At the DFT (r2SCAN) level, ScNi2Si2 (I4/mmm) shows a density of 5.30 g/cm³, an energy above competing phases of -36 meV/atom, a cohesive energy of 5.33 eV/atom and a states at Fermi level of 0.68 per eV per atom.

According to r2SCAN+rVV10, RhVS3 (Pnma) has a density of 5.15 g/cm³, an energy above competing phases of 55 meV/atom and a cohesive energy of 4.89 eV/atom.

According to r2SCAN+rVV10, Zn5O4 (I-4) has a density of 6.22 g/cm³, an energy above competing phases of 64 meV/atom and a cohesive energy of 3.62 eV/atom.

According to DFT (r2SCAN), TiBN2 (C2) has a density of 3.64 g/cm³, an energy above competing phases of 61 meV/atom, a cohesive energy of 6.71 eV/atom and a states at Fermi level of 0.22 per eV per atom.

According to r2SCAN+rVV10, SnMoO4 (P213) has a density of 4.96 g/cm³ and a cohesive energy of 5.39 eV/atom.

According to r2SCAN+rVV10, ordered Cd0.5Zn0.5SnSb2 (Pc) has a density of 5.73 g/cm³, an energy above competing phases of 16 meV/atom and a cohesive energy of 2.69 eV/atom.

At the DFT (r2SCAN) level, W3N5 (Cmcm) shows a density of 11.22 g/cm³, an energy above competing phases of 291 meV/atom, a cohesive energy of 6.22 eV/atom and a states at Fermi level of 0.16 per eV per atom. As measured, W0.6N (alloy, δ_H^IV, P63) has a density of 10.63 g/cm³ (film, X-ray density from approximate composition).

At the r2SCAN+U level, NiTiGeO5 (P-1) shows a density of 5.41 g/cm³.

According to DFT (r2SCAN), Ba2HfNbTe6 (P21/m) has a density of 6.53 g/cm³, an energy above competing phases of 72 meV/atom, a cohesive energy of 4.29 eV/atom and a states at Fermi level of 0.22 per eV per atom.

At the r2SCAN+rVV10 level, W2Te3 (P2_1/m) shows a density of 9.87 g/cm³, an energy above competing phases of 246 meV/atom, a cohesive energy of 4.72 eV/atom and a states at Fermi level of 0.21 per eV per atom.

At the DFT (r2SCAN) level, VWCu2 (P-3) shows a density of 11.44 g/cm³, an energy above competing phases of 37 meV/atom, a cohesive energy of 5.11 eV/atom and a states at Fermi level of 0.60 per eV per atom.

At the r2SCAN+rVV10 level, HfO(CO3) (P2_1/c) (nonmagnetic calculation) shows a density of 6.25 g/cm³ and a cohesive energy of 6.87 eV/atom.

According to r2SCAN+U, perovskite YTiO3 has a density of 5.28 g/cm³ and an energy above competing phases of -42 meV/atom.

According to DFT (r2SCAN), YHf3N3 (P6/mmm) has a density of 9.51 g/cm³, an energy above competing phases of 300 meV/atom, a cohesive energy of 6.78 eV/atom and a states at Fermi level of 0.40 per eV per atom.

According to r2SCAN+U, Mg4Ni3Mn5O16 (P2/m) has a density of 4.58 g/cm³ and an energy above competing phases of 35 meV/atom.

At the DFT (r2SCAN) level, Zr6ZnO (P-1) shows a density of 6.67 g/cm³, an energy above competing phases of 80 meV/atom, a cohesive energy of 5.57 eV/atom and a states at Fermi level of 0.61 per eV per atom.

At the r2SCAN+rVV10 level, MgAlPO (Cmc2_1) shows a density of 2.71 g/cm³, an energy above competing phases of 87 meV/atom and a cohesive energy of 4.78 eV/atom.

According to DFT (r2SCAN), TiTc3O12 (R3) has a density of 4.45 g/cm³, an energy above competing phases of 82 meV/atom, a cohesive energy of 5.26 eV/atom and a states at Fermi level of 0.27 per eV per atom.

According to r2SCAN+rVV10, NiSnSb2S6 (P21/c) has a density of 4.75 g/cm³, an energy above competing phases of 6 meV/atom and a cohesive energy of 3.66 eV/atom.

At the r2SCAN+rVV10 level, Bi2CdHfS6 (Pbcn) (nonmagnetic calculation) shows a density of 6.47 g/cm³ and a cohesive energy of 4.05 eV/atom.

According to DFT (r2SCAN), ScMoBe4 (P6_3/mmc) has a density of 4.23 g/cm³, an energy above competing phases of 157 meV/atom, a cohesive energy of 4.24 eV/atom and a states at Fermi level of 0.42 per eV per atom.

According to DFT (r2SCAN), Ge2NbO6 (C2/m) has a density of 6.10 g/cm³, an energy above competing phases of 46 meV/atom and a cohesive energy of 5.61 eV/atom.

At the r2SCAN+rVV10 level, CrZn3P4 (C2/m) shows a density of 4.98 g/cm³, an energy above competing phases of 275 meV/atom, a cohesive energy of 2.95 eV/atom and a states at Fermi level of 0.46 per eV per atom.

According to DFT (r2SCAN), In3C2F (P-1) has a density of 5.56 g/cm³, a cohesive energy of 4.48 eV/atom and a states at Fermi level of 0.18 per eV per atom.

According to DFT (r2SCAN), LaWN2 (P4/mmm) has a density of 10.09 g/cm³, a cohesive energy of 6.55 eV/atom and a states at Fermi level of 0.315 per eV per atom.

According to r2SCAN+rVV10, NiZnAsBr (Pmmn) has a density of 5.46 g/cm³, an energy above competing phases of 117 meV/atom, a cohesive energy of 3.22 eV/atom and a states at Fermi level of 0.34 per eV per atom.

According to r2SCAN+U+rVV10, CoCrF7 (P1) has a density of 3.13 g/cm³ and an energy above competing phases of 50 meV/atom.

According to DFT (r2SCAN), Zr2O (Pnnm) has a density of 6.92 g/cm³, a cohesive energy of 6.70 eV/atom and a states at Fermi level of 0.387 per eV per atom.

According to r2SCAN+rVV10, CuAuO(SeO3) (P-1) has a density of 7.28 g/cm³, an energy above competing phases of 85 meV/atom and a cohesive energy of 3.70 eV/atom.

At the DFT (r2SCAN) level, MoSi3 (P4_2/mnm) shows a density of 4.35 g/cm³, an energy above competing phases of 474 meV/atom, a cohesive energy of 4.79 eV/atom and a states at Fermi level of 0.40 per eV per atom.

According to DFT (r2SCAN), Ni11Sb (P-3m1) has a density of 9.44 g/cm³, an energy above competing phases of 55 meV/atom, a cohesive energy of 4.47 eV/atom and a states at Fermi level of 1.21 per eV per atom.

According to r2SCAN+U, Fe2O3 (P-6m2) has a density of 3.23 g/cm³. Experimentally, Fe2O3 (trigonal, R-3c) has a density of 5240 kg/m³ (293 K).